First-principles data

We ran WC on the TaNb₆Mo₂(100) surface (C2/m, monoclinic) (19.5 Å film) (remark: doubtful: it includes the strain energy of another functional's geometry) and found that its surface energy is 3.15 J/m².